DFT results

Compound  Symmetry  Case  Functional  Remark  Result  experiment
triclinic SnGeSSe<sub>3</sub>  P-1, No. 2  substitutional tellurium on the selenium site (site 1 of 3), 1 in every 12 substituted  optB88-vdW  -  ΔE<sub>sub</sub> 0.32 eV  -
tetragonal SrPd<sub>2</sub>GaSn  P4/nmm, No. 129  -  DFT (r2SCAN)  -  unit cell dimension a 4.660 Å; c lattice constant 10.04 Å; volumetric mass density 7.452 g/cc; mean nearest-neighbour distance 2.772 Å; minimum distance between any two atoms 2.543 Å  -
tetragonal Ti<sub>3</sub>Ru(1 1 0)  P4/mmm, No. 123  d<sub>slab</sub> = 4.3 Å  HSE03  -  work function 4.10 eV  -
LiVPO5  Pnma  Zn substituting for Li, 1 in 4  HSE03  -  calculated HOMO-LUMO gap 0.000 eV; total magnetic moment per cell 5 μ_B; largest single-site spin moment (m<sub>max</sub>) 1.334 μ_B  -
CsNaTlSb  R3m  -  DFT (PBEsol)  -  m<sub>h</sub>* (harmonic average over directions) 0.403 m_0  -
monoclinic Na<sub>2</sub>ZnGe<sub>2</sub>S<sub>6</sub>  Cc, No. 9  substitutional mercury on the sodium site (6-fold site), 1 in every 8 substituted  BEEF-vdW  -  total magnetic moment per cell 0.998 μ_B; largest single-site spin moment (m<sub>max</sub>) 0.310 μ_B  -
monoclinic TaMoS<sub>3</sub>Te  P2/m, No. 10  2D sheet, 3-layer-thick film  MS0  doubtful  work function 4.97 eV  -
tetragonal CaY<sub>8</sub>(1 1 0)  I4/mmm, No. 139  d<sub>slab</sub> = 7.5 Å  r2SCAN+SOC  doubtful: it includes the strain energy of another functional's geometry  γ<sub>surf</sub> 1.08 J/m2  -
triclinic Sb<sub>3</sub>AsN<sub>4</sub>O<sub>4</sub>  P1, No. 1  -  hybrid DFT (HSE06)  -  conduction-band effective mass 0.48 m_0  -
tetragonal NbRh(1 0 1)  P4/mmm, No. 123  d<sub>slab</sub> = 6.8 Å  r2SCAN+D3(BJ)  -  work function 4.61 eV  -
monoclinic RuOsSe<sub>4</sub>  P2/m, No. 10  neutral vacant ruthenium site, vs. pure elements, 24 atoms/cell  optPBE-vdW  -  E<sub>form</sub> 1.67 eV  -
monoclinic Ti<sub>2</sub>Ag  P2/m, No. 10  -  PBEsol+DMFT  -  largest screened d-shell local moment in the paramagnetic phase 0.499 μ_B; instantaneous d-shell moment (maximum over sites) 1.743 μ_B; mass enhancement m*/m 1.414  -
hexagonal ZrNi<sub>3</sub>Ge<sub>2</sub>(10-10)  P6<sub>3</sub>/mmc, No. 194  d<sub>slab</sub> = 6.8 Å  DFT (PBEsol)  -  γ<sub>surf</sub> 2.04 J/m2  -
tetragonal SrCa<sub>2</sub>Ga<sub>2</sub>  P4/mbm, No. 127  -  DFT (r2SCAN)  doubtful  D(E) averaged from about 0.4 eV below to about 0.4 eV above E<sub>F</sub> 0.693 states/eV per atom  -
chalcopyrite CuGaTe<sub>2</sub>  I-42d, No. 122  substitutional zirconium on the copper site, 1 in every 8 substituted  hybrid DFT (HSE06)  doubtful: the moment doesn't fit the electron count, so bands are partly filled on this k-mesh  calculated max. energy gap near E<sub>F</sub> 0.216 eV; calculated HOMO-LUMO gap 0.000 eV; total magnetic moment per cell 1.991 μ_B; largest single-site spin moment (m<sub>max</sub>) 0.977 μ_B  undoped CuGaTe2 (chalcopyrite, I-42d): band gap = 1.23 eV
tetragonal WRh<sub>3</sub>Al<sub>2</sub>  P4/mmm, No. 123  -  HSEsol  -  calculated band gap E<sub>g</sub> 0.00 eV  -
WC-type HfS(11-20)  P-6m2, No. 187  d<sub>slab</sub> = 6.7 Å  DFT (PBEsol)  -  D(E) averaged from about 0.2 eV below to about 0.2 eV above E<sub>F</sub> 0.862 states/eV per atom  -
HfVGe  P4/nmm  (100) surface, 11.0 Å film  vdW-DF3-opt1  -  D(E) averaged from about 0.2 eV below to about 0.2 eV above E<sub>F</sub> 0.766 states/eV per atom  -
cubic ZrTiFe<sub>4</sub>Zn<sub>40</sub>  F-43m, No. 216  -  SevenNet-0 (machine-learned potential)  -  average volume per atom 14.6 A^3/atom  -
tetragonal PbSe<sub>2</sub>(1 0 0)  I4/mcm, No. 140  d<sub>slab</sub> = 9.6 Å  WC  doubtful  work function 4.73 eV  -
triclinic W<sub>2</sub>VMoS<sub>2</sub>Te<sub>5</sub>Se  P1, No. 1  -  DFT-LDA  doubtful: it includes the strain energy of another functional's geometry  enthalpy of mixing ΔH<sub>mix</sub> from the Cm end members W<sub>2</sub>Mo<sub>2</sub>S<sub>2</sub>Te<sub>5</sub>Se and W<sub>2</sub>V<sub>2</sub>S<sub>2</sub>Te<sub>5</sub>Se 2.699 meV atom⁻¹  -
orthorhombic Au<sub>2</sub>SnBi(1 0 0)  Pmmn, No. 59  d<sub>slab</sub> = 8.8 Å  DFT (r2SCAN)  -  work function 4.36 eV  -
La3NPBi  P21/m  -  DFT (PBEsol)  -  Debye temperature from elastic constants 210.3 K  -
monoclinic CsVSe<sub>2</sub>  C2/c, No. 15  -  hybrid DFT (HSE06)  -  largest single-site spin moment (m<sub>max</sub>) 1.921 μ_B  -
cubic BaAu<sub>4</sub>Bi  F-43m, No. 216  -  DFT (PBEsol)  -  enthalpy of formation -0.40 eV per atom  -
orthorhombic Sr<sub>2</sub>Au<sub>3</sub>  Cmcm, No. 63  -  DFT (PBEsol)  -  D(E) averaged from about 0.4 eV below to about 0.4 eV above E<sub>F</sub> 0.419 states/eV per atom  -
rhombohedral Ca<sub>2</sub>IrRh<sub>3</sub>  R-3m, No. 166  substitutional manganese on the iridium site, 1 in every 4 substituted  mBEEF  -  D(E) averaged from about 0.4 eV below to about 0.4 eV above E<sub>F</sub> 0.828 states/eV per atom; spin polarization ratio near the Fermi energy -0.50 %; total magnetic moment per cell 5.069 μ_B; largest single-site spin moment (m<sub>max</sub>) 4.004 μ_B  -
Ni6SnSe2  I4mm  (100) surface, 5.5 Å film  r2SCAN+rVV10  doubtful: it includes the strain energy of another functional's geometry  γ<sub>surf</sub> 1.54 J/m2  -
SbAsTe3  Pnma  -  r2SCANh  -  calculated max. energy gap near E<sub>F</sub> 0.786 eV; calculated HOMO-LUMO gap 0.786 eV  -
rhombohedral Cs<sub>3</sub>RbGd<sub>4</sub>Se<sub>8</sub>  R-3m, No. 166  -  hybrid DFT (HSE06)  doubtful: it includes the strain energy of another functional's geometry  enthalpy of mixing ΔH<sub>mix</sub> from the R-3m end members RbGdSe<sub>2</sub> and CsGdSe<sub>2</sub> 3.387 meV atom⁻¹  -
MgNi2In  P4/mmm  Li substituting for Mg, 1 in 8  BEEF-vdW  -  D(E) averaged from about 0.4 eV below to about 0.4 eV above E<sub>F</sub> 0.564 states/eV per atom  -
anti-ThCr2Si2-type La<sub>2</sub>BiO<sub>2</sub>  -  -  WC  -  D(E) averaged from about 0.4 eV below to about 0.4 eV above E<sub>F</sub> 0.173 states/eV per atom  -